Simulation summary

compound, space group, case, theory, remark, result
orthorhombic perovskite KNbO3, -, [100]–[010] shear strain: +1.5%, rSCAN, -, ΔE vs. the undeformed cell 0.748 meV/atom; σ_shear 1.429 GPa
Al4PAs3, "Pc, No. 7", -, MACE-MPA-0 (machine-learned potential), -, bulk modulus B 88 GPa
Sn2Ge3SiN8, "Cm, No. 8", -, DFT (PBEsol), -, harmonic average of the effective mass of holes over crystal directions 0.831 m_e; G_VRH 133.1 GPa; modulus of elasticity (Hill average) 330.8 GPa
SrPbSn2O6, "Amm2, No. 38", -, DFT (PBE), doubtful, harmonic average of the effective mass of holes over crystal directions 1.406 m_e
LiCaMg2, "P4/mmm, No. 123", "biaxial ε∥ = +1.2%, (001) plane", DFT (PBE), -, density of states N(E) averaged over approximately EF ± 0.2 eV 0.559 states/eV per atom; ΔE vs. the undeformed cell 1.026 meV/atom; average in-plane stress (tensile positive) 0.541 GPa
PtCoNi6, "P4/mmm, No. 123", -, DFT (PBE), -, magnetic moment 0.72 μ_B/atom
Cd4HgSe2Te3, "Imm2, No. 44", -, DFT (PBE), doubtful: the gap is so narrow that the bands may be crossed or inverted, computed electronic band gap 0.08 eV
Ta6NbC7, "R-3m, No. 166", at 6 gigapascals, MACE-MPA-0 (machine-learned potential), -, volume 11.0 Å3/atom